optB88-vdW//rev-vdW-DF2 predicts that the reaction Ir(Me-amd)(CO)2* → Ir(CO)2* + Me-amd* on Ir(111) precovered with 11.2 Al per nm² (1.61 nm² cell, Me-amd: N,N'-dimethylacetamidinate) (remark: the same calculation in rev-vdW-DF2 missed its lab check on clean surfaces' barriers; the surface itself rearranges; an adsorbed state may be short-lived; the search may have missed a lower arrangement of the layer) has an intrinsic activation energy of the surface step, from the adsorbed reactant of 0.11 eV.

r2SCAN+rVV10//rev-vdW-DF2 gives the reaction Mo(CH2CHCH2)Cp(CO)2* → Mo(cyclo[CCHCHCHCH])(CH2CHCH2)(CO)2* + H* on Mo(321) precovered with 6.6 CO per nm² (1.67 nm² cell) (remark: the same calculation in rev-vdW-DF2 missed its lab check on clean surfaces' barriers; an adsorbate's ring lies on the surface, and has nearly left its metal; the barrier may be far too high, as the path may not begin at the reactant's lowest pose; the barrier may be too low, as DFT didn't follow the whole path) an intrinsic activation energy of the surface step, from the adsorbed reactant of 1.49 eV.

optB88-vdW//rev-vdW-DF2 gives the elementary step CH3CH(CH3)OH* → CH3CH(CH2)OH* + H* on EtCp-covered Rh(111) (1.9 EtCp nm⁻²) (1.57 nm² cell) (remark: the same calculation in rev-vdW-DF2 missed its lab check on clean surfaces' barriers) an intrinsic activation energy of the surface step, from the adsorbed reactant of 0.90 eV.

r2SCAN+rVV10//rev-vdW-DF2 predicts that the reaction chd* → cyclo[CH2CHCHCHCHCH]* + H* on Ru(0001) precovered with 1.9 (MeCp) per nm² (1.59 nm² cell, chd: 1,3-cyclohexadiene) (remark: the same calculation in rev-vdW-DF2 missed its lab check on clean surfaces' barriers) has an intrinsic activation energy of the surface step, from the adsorbed reactant of 0.20 eV.

r2SCAN+rVV10//rev-vdW-DF2 gives the reaction Ni(acac)2* → Ni(CH3C(O)CC(CH3)O)(acac)* + H* on Al/Ni-terminated NiAl(110) precovered with 1.8 CH3CH(CH2)CH3 per nm² (1.64 nm² cell, acac: acetylacetonate) (remark: the same calculation in rev-vdW-DF2 missed its lab check on clean surfaces' barriers) an intrinsic activation energy of the surface step, from the adsorbed reactant of 2.25 eV and a coverage-induced shift of the transition-state energy from its clean-surface value, both relative to the gas phase of -0.04 eV.